{"compound": "barium strontium lutetium oxide Ba2SrLu4O9", "space_group": "R32, no. 155", "method": "BEEF-vdW", "remark": "doubtful: it includes the strain energy of another functional's geometry", "ΔH_mix relative to Ba3Lu4O9 (R32) and Sr3Lu4O9 (R32) [meV per atom]": 12.79}
{"compound": "BaSr2Lu4O9", "space_group": "R32", "method": "BEEF-vdW", "remark": "doubtful: it includes the strain energy of another functional's geometry", "ΔH_mix relative to Ba3Lu4O9 (R32) and Sr3Lu4O9 (R32) [meV per atom]": -4.448}